{"compound": "NiSb2O4", "space_group": "P42/mbc", "method": "r²SCAN+U+rVV10", "density [g/cm³]": 5.86, "energy above competing phases [meV/atom]": -24}
{"compound": "dehydroxylated pyrophyllite (Al2Si4O11)", "space_group": "P-1", "system": "As on Si's site", "method": "r²SCAN+rVV10, against HSE06's band edges", "defect's acceptor level, above the valence-band top [eV]": 3.39, "defect's deepest level, from the nearer band edge [eV]": 2.72}
{"compound": "rhombohedral LaAlO₃", "method": "r2SCAN", "density [g/cm³]": 6.51, "energy above competing phases [meV/atom]": -69, "cohesive energy [eV/atom]": 6.83, "lab value": "density 6.532 g/cm³ (perovskite, from unit-cell volume)"}
{"compound": "Ta₃Ga₂N (tantalum gallium nitride)", "space_group": "P4₁32", "system": "(210) slab", "method": "r2SCAN", "work function [eV]": 4.11}
{"compound": "In₄GeS₄", "space_group": "Pa3̄", "system": "beryllium interstitial defect", "method": "r²SCAN, against HSE06's band edges", "defect's donor level, below the conduction-band bottom [eV]": 0.32, "defect's deepest level, from the nearer band edge [eV]": 0.32}
{"compound": "WTe₂ (tungsten telluride)", "space_group": "Pmn2₁", "method": "optB86b-vdW", "energy of formation [eV per atom]": -0.08, "lab value": "formation enthalpy -38 kJ/mol, or -0.131 eV/atom (single crystal, 298.15 K, fluorine combustion calorimetry)"}
{"compound": "PbLa₁₆Ni₇Ir₈O₄₈", "space_group": "P1̄", "method": "r²SCAN+U", "remark": "the magnetic order is undecided", "net moment [μB per atom]": 0.05}
{"compound": "intermetallic SrAuGa₆", "space_group": "P4/mmm", "method": "r2SCAN", "density [g/cm³]": 7.24, "energy above competing phases [meV/atom]": -7, "cohesive energy [eV/atom]": 3.17, "states at Fermi level [per eV per atom]": 0.29}
{"compound": "Tl2Ca3Cl8", "space_group": "R-3m", "method": "r2SCAN", "volume [Å³ per atom]": 32.7}
{"compound": "Zn₃BeTe₄ (zinc beryllium telluride)", "space_group": "P4̄3m", "method": "the study of doping limits (r²SCAN, against HSE06's band edges)", "n-type doping limit below the conduction-band bottom [eV]": 0.985, "p-type doping limit above the valence-band top [eV]": -0.65}
{"compound": "TiTaSe (titanium tantalum selenide)", "space_group": "P4/nmm", "system": "(001) slab", "method": "RPBE", "adsorption energy of H by RPBE [eV]": 0.99}
{"compound": "Sc2MgGe2", "space_group": "P4/mbm", "method": "r²SCAN, harmonic", "lowest optical phonon at Γ (negative if imaginary) by r2SCAN [cm⁻¹]": 132, "highest phonon at Γ without the LO shift by r2SCAN [cm⁻¹]": 295, "lowest phonon among the waves that double the cell (negative if imaginary) by r2SCAN [cm⁻¹]": 92, "most imaginary phonon (negative, or 0 if there is none) by r2SCAN [cm⁻¹]": 0, "top of the phonon spectrum by r2SCAN [cm⁻¹]": 303, "mean phonon frequency by r2SCAN [cm⁻¹]": 190}
{"compound": "MgAl₂GeN₄", "space_group": "Pmn2₁", "method": "G₀W₀@r²SCAN (with r²SCAN's spin-orbit coupling added)", "calculated least direct gap by G0W0 with spin-orbit coupling [eV]": 5.48, "calculated excess of the least direct gap over the band gap by G0W0 with spin-orbit coupling [eV]": 0.00}
{"compound": "AgHg₂InS₄ (silver mercury indium sulfide)", "space_group": "I4̄2m", "method": "r²SCAN+rVV10", "volume [Å³ per atom]": 24.9}
{"compound": "intermetallic BaPt₃Ag₂", "space_group": "P6/mmm", "system": "face: (0 0 1)", "method": "r2SCAN", "mean surface energy of the equilibrium shape [J/m²]": 1.18, "share of the equilibrium shape on its main form of face [%]": 29, "flatness of the equilibrium shape": 1, "elongation of the equilibrium shape": 1.07, "sphericity of the equilibrium shape": 0.97, "formation energy of a 5 nm particle [eV per atom]": -0.283}
{"compound": "Cs3Ca2F7", "space_group": "I4/mmm", "method": "r2SCAN", "depth of the self-trapped hole's level [eV]": 4.16, "hole self-trapping energy [eV]": 1.479}